{"compound": "MnF₃", "space_group": "P3₁21", "method": "r²SCAN+U", "largest atomic moment [μB]": 3.34, "magnetisation [T]": 0.81, "lead of parallel spins over the best other order [meV per magnetic atom]": 47, "measured": "MnF3 (monoclinic, C2/c): ordered moment = 4 μB (for Mn, 4.2 K)"}